Computed values

Within ωB97M-V//r²SCAN+rVV10, the reaction Hf* + 4 F* + 4 SiCl4(g) → Hf vacancy + HfCl4(g) + 4 SiFCl3(g) at a top Hf atom (originally bonded to already come out onto the surface, 6.3 Å from its site, and has 6 F) on fluorinated (-111)-oriented slab of monoclinic HfO2 with 18.3 × 10¹⁴ fluorine atoms per cm² (in a rebuilt form of the surface, 1.31 nm² cell) (remark: r2SCAN+rVV10 missed its lab check on which materials etch; the surface has many rebuilt forms, and lower ones may exist; the surface is metastable, as it has a lower form) is found to have an overall reaction energy per atom removed of 1.62 eV.
The reaction Al* + 3 F* + 3 SiI4(g) → Al vacancy + AlI3(g) + 3 SiFI3(g) at a top Al atom (originally bonded to 5 F) on alpha-AlF3 (01-12), 5-fold coordinated site (1.92 nm² cell) was studied in rev-vdW-DF2//r²SCAN+rVV10 (remark: r2SCAN+rVV10 missed its lab check on which materials etch), where its overall reaction energy per atom removed equals 4.27 eV.
The reaction Sn* + 4 F* + 4 Al(CH3)3(g) → Sn vacancy + Sn(CH3)4(g) + 4 AlF(CH3)2(g) at a top Sn atom (originally bonded to 6 F) on SnF4(001) surface (1.65 nm² cell) was studied in ωB97M-V//r²SCAN+rVV10 (remark: r2SCAN+rVV10 missed its lab check on which materials etch), where its overall reaction energy per atom removed equals -1.24 eV.
Within rev-vdW-DF2//r²SCAN+rVV10, the reaction Hf* + 4 Cl* + HBr(g) → Hf vacancy + HfCl3Br(g) + HCl(g) at a top Hf atom (originally bonded to 4 O and 3 Cl) on Cl-covered monoclinic HfO2(-111), 9.2 Cl atoms/nm² (1.31 nm² cell) (remark: r2SCAN+rVV10 missed its lab check on which materials etch; includes the strain of a crowded layer; may include a rearrangement of the surface) is found to have an overall reaction energy per atom removed of 0.79 eV.
The reaction Hf* + 4 F* + 2 CH3SH(g) → Hf vacancy + HfF2(SCH3)2(g) + 2 HF(g) at a top Hf atom (originally bonded to 6 F) on HfF4(100) surface (1.52 nm² cell) was studied in ωB97M-V//r²SCAN+rVV10 (remark: r2SCAN+rVV10 missed its lab check on which materials etch), where its overall reaction energy per atom removed equals 5.56 eV.
Within ωB97M-V//r²SCAN+rVV10, the etch reaction NiCl2(s) + H2O(g) → NiCl(OH)(g) + HCl(g) of bulk NiCl2 [R-3m] (remark: only r2SCAN+rVV10 has a lab check's verdict) is found to have an overall reaction energy per atom removed of 3.44 eV.
The etch reaction GaF3(s) + HCl(g) → GaF2Cl(g) + HF(g) of GaF3 in its bulk form [R-3c] was studied in HSE06-D3(BJ)//r²SCAN+rVV10 (remark: only r2SCAN+rVV10 has a lab check's verdict), where its overall reaction energy per atom removed equals 2.06 eV.
The etch reaction ZrF4(s) + HNMe2(g) → ZrF3(NMe2)(g) + HF(g) of ZrF4 in its bulk form [C2/c] was studied in ωB97M-V//r²SCAN+rVV10 (remark: only r2SCAN+rVV10 has a lab check's verdict), where its overall reaction energy per atom removed equals 3.77 eV.
The reaction Ti* + 4 CF3COOH(g) → Ti vacancy holding 4 H + Ti(CF3COO)4(g) at a top Ti atom (originally bonded to 5 O) on uncovered (110) surface of TiO2 in the rutile structure (1.15 nm² cell) was studied in rev-vdW-DF2//r²SCAN+rVV10 (remark: r2SCAN+rVV10 missed its lab check on which materials etch; sensitive to the slab's thickness), where its overall reaction energy per atom removed equals -0.73 eV.
Within rev-vdW-DF2//r²SCAN+rVV10, the reaction Cu* + 2 Cl* + 2 CO(g) → Cu vacancy + CuCl2(CO)2(g) at a top Cu atom (originally bonded to 4 Cl) on CuCl2(001) (1.67 nm² cell) (remark: not checked against measurements; a lower magnetic state may exist; its electronic state is in doubt) is found to have an overall reaction energy per atom removed of 1.78 eV.
The reaction Li* + F* + HBr(g) → Li vacancy + LiBr(g) + HF(g) at a top Li atom (originally bonded to 5 F) on LiF(100) surface (1.18 nm² cell) was studied in r²SCAN+rVV10 (remark: this method missed its lab check on which materials etch), where its overall reaction energy per atom removed equals 3.66 eV.
The reaction Al* + 3 F* + Al(CH3)3(g) → Al vacancy + AlF2(CH3)(g) + AlF(CH3)2(g) at a top Al atom (originally bonded to 2 O and 2 F) on amorphous Al2O3 with 7.2 F/nm² (1.11 nm² cell) was studied in RPBE//r²SCAN+rVV10 (remark: r2SCAN+rVV10 missed its lab check on which materials etch; one patch of a glass that a learned potential made; the surface is metastable, as it has a lower form), where its overall reaction energy per atom removed equals 1.32 eV.
Within RPBE//r²SCAN+rVV10, the etch reaction InF3(s) + H(Me2amd)(g) → InF2(Me2amd)(g) + HF(g) (Me2amd = N,N'-dimethylacetamidinate) of InF3 in its bulk form [R-3c] (remark: only r2SCAN+rVV10 has a lab check's verdict) is found to have an overall reaction energy per atom removed of 1.43 eV.
The etch reaction 1/2 Cu2O(s) + Htfac(g) → Cu(tfac)(g) + 0.5 H2O(g) (tfac = trifluoroacetylacetonate) of Cu2O in its bulk form [Pn-3m] was studied in rev-vdW-DF2//r²SCAN+rVV10 (remark: only r2SCAN+rVV10 has a lab check's verdict), where its overall reaction energy per atom removed equals 1.67 eV.
The reaction Ga* + 3 F* + 3 Zn(C2H5)2(g) → Ga vacancy + Ga(C2H5)3(g) + 3 ZnF(C2H5)(g) at a top Ga atom (originally bonded to 3 F and 2 O) on fluorinated (010)-oriented beta-phase Ga2O3, fluorine areal density 11.6×10¹⁴ cm⁻² (1.37 nm² cell) was studied in r²SCAN+rVV10 (remark: this method missed its lab check on which materials etch; the surface is metastable, as it has a lower form), where its overall reaction energy per atom removed equals 4.22 eV.
The reaction Sc* + 3 F* + Al(CH3)3(g) → Sc vacancy + ScF2(CH3)(g) + AlF(CH3)2(g) at a top Sc atom (originally bonded to 6 F) on ScF3(100) at its sixfold site (1.62 nm² cell) was studied in RPBE//r²SCAN+rVV10 (remark: r2SCAN+rVV10 missed its lab check on which materials etch; includes a rearrangement of the surface; the vacancy's form may be peculiar to r2SCAN+rVV10), where its overall reaction energy per atom removed equals 4.71 eV.
Within HSE06-D3(BJ)//r²SCAN+rVV10, the reaction Y* + 3 F* + 2 C2H6(g) → Y vacancy + YF(C2H5)2(g) + 2 HF(g) at a top Y atom (originally bonded to 8 F) on YF3(010) (1.66 nm² cell) (remark: r2SCAN+rVV10 missed its lab check on which materials etch) is found to have an overall reaction energy per atom removed of 11.22 eV.
Within ωB97M-V//r²SCAN+rVV10, the etch reaction MgCl2(s) + NMe3(g) → MgCl2(NMe3)(g) of MgCl2 in its bulk form [R-3m] (remark: only r2SCAN+rVV10 has a lab check's verdict) is found to have an overall reaction energy per atom removed of 1.31 eV.
Within rev-vdW-DF2//r²SCAN+rVV10, the reaction Zn* + 2 F* + PMe3(g) → Zn vacancy + ZnF2(PMe3)(g) at a top Zn atom (originally bonded to 4 F and 1 O) on fluorinated wurtzite ZnO(10-10), with 11.9 F per nm² (1.34 nm² cell) (remark: not checked against measurements; the surface is metastable, as it has a lower form) is found to have an overall reaction energy per atom removed of 1.28 eV.
Within RPBE//r²SCAN+rVV10, the reaction Co* + 2 HCOOH(g) → Co vacancy holding 2 H + Co(HCOO)2(g) at a top Co atom (originally bonded to 5 O) on bare CoO(100) (1.42 nm² cell) (remark: r2SCAN+rVV10 missed its lab check on which materials etch; a structure isn't fully relaxed; its electronic state is in doubt) is found to have an overall reaction energy per atom removed of 0.05 eV.
Within ωB97M-V//r²SCAN+rVV10, the reaction Zr* + 4 F* + CH3OH(g) → Zr vacancy + ZrF3(OCH3)(g) + HF(g) at a top Zr atom (originally bonded to already come out onto the surface, 6.4 Å from its site, and has 6 F) on fluorinated (-111)-oriented slab of monoclinic ZrO2 with 18.0 × 10¹⁴ fluorine atoms per cm² (in a rebuilt form of the surface, 1.33 nm² cell) (remark: r2SCAN+rVV10 missed its lab check on which materials etch; the surface has many rebuilt forms, and lower ones may exist; the surface is metastable, as it has a lower form) is found to have an overall reaction energy per atom removed of 2.89 eV.
Within rev-vdW-DF2//r²SCAN+rVV10, the etch reaction Ni(s) + 2 PF3(g) → Ni(PF3)2(g) of Ni(s) [Fm-3m] (remark: only r2SCAN+rVV10 has a lab check's verdict) is found to have an overall reaction energy per atom removed of 1.07 eV.
The reaction Pd* + 2 Cl* + CO(g) → Pd vacancy + PdCl2(CO)(g) at a top Pd atom (originally bonded to 4 Cl) on (110) face of alpha-PdCl2 (1.55 nm² cell) was studied in RPBE//r²SCAN+rVV10 (remark: not checked against measurements), where its overall reaction energy per atom removed equals 0.81 eV.
The reaction La* + 3 F* + en(g) → La vacancy + LaF3(en)(g) (en = ethylenediamine) at a top La atom (originally bonded to 9 F) on LaF3(0001) surface (1.33 nm² cell) was studied in ωB97M-V//r²SCAN+rVV10 (remark: not checked against measurements), where its overall reaction energy per atom removed equals 4.87 eV.
The reaction Zr* + 4 F* + 2 H2(g) → Zr vacancy + ZrH2F2(g) + 2 HF(g) at a top Zr atom (originally bonded to 6 F) on ZrF4 (β polymorph), (100) surface (1.54 nm² cell) was studied in HSE06-D3(BJ)//r²SCAN+rVV10 (remark: r2SCAN+rVV10 missed its lab check on which materials etch), where its overall reaction energy per atom removed equals 7.35 eV.
Within RPBE//r²SCAN+rVV10, the reaction Hf* + 4 F* + 4 Al(CH3)3(g) → Hf vacancy + Hf(CH3)4(g) + 4 AlF(CH3)2(g) at a top Hf atom (originally bonded to 6 F) on non-crystalline HfOF2 (1.39 nm² cell) (remark: r2SCAN+rVV10 missed its lab check on which materials etch; one site of one small amorphous model) is found to have an overall reaction energy per atom removed of 2.08 eV.
Within RPBE//r²SCAN+rVV10, the reaction In* + 3 HCl(g) + NMe3(g) → In vacancy holding 3 H + InCl3(NMe3)(g) at a top In atom (originally bonded to 5 O) on clean bixbyite In2O3(111) (1.78 nm² cell) (remark: not checked against measurements; the last uptake includes an O atom's return to its site) is found to have an overall reaction energy per atom removed of -2.50 eV.
The reaction Sn* + 4 F* + Hhfac(g) → Sn vacancy + SnF3(hfac)(g) + HF(g) at a top Sn atom (originally bonded to 5 O and 1 F) on fluorinated rutile SnO2(110) slab with 9.3 surface F per nm² (1.29 nm² cell) was studied in HSE06-D3(BJ)//r²SCAN+rVV10 (remark: r2SCAN+rVV10 missed its lab check on which materials etch; sensitive to the slab's thickness), where its overall reaction energy per atom removed equals 5.57 eV.
The etch reaction Cu(s) + 2 HCl(g) + pyridine(g) → CuCl2(py)(g) + H2(g) (py = pyridine) of Cu(s) [Fm-3m] was studied in RPBE//r²SCAN+rVV10 (remark: only r2SCAN+rVV10 has a lab check's verdict), where its overall reaction energy per atom removed equals 0.10 eV.
The etch reaction 1/2 La2O3(s) + 3 HCl(g) + 2 PMe3(g) → LaCl3(PMe3)2(g) + 1.5 H2O(g) of La2O3 in its bulk form [P-3m1] was studied in rev-vdW-DF2//r²SCAN+rVV10 (remark: only r2SCAN+rVV10 has a lab check's verdict; the last uptake includes an O atom's return to its site), where its overall reaction energy per atom removed equals -1.54 eV.
The etch reaction MgF2(s) + HNMe2(g) → MgF(NMe2)(g) + HF(g) of MgF2 in its bulk form [P42/mnm] was studied in RPBE//r²SCAN+rVV10 (remark: only r2SCAN+rVV10 has a lab check's verdict), where its overall reaction energy per atom removed equals 4.47 eV.
The etch reaction CuCl(s) + 2 CNCH3(g) → CuCl(CNCH3)2(g) of CuCl in its bulk form [F-43m] was studied in RPBE//r²SCAN+rVV10 (remark: only r2SCAN+rVV10 has a lab check's verdict), where its overall reaction energy per atom removed equals -1.35 eV.